Calculations on monoclinic SrCaIrGaO6 (Cm) with r2SCAN yield a min. Sr–1NN distance of 2.433 angstrom and a maximum distance from Sr to its first-shell neighbors of 2.569 angstrom.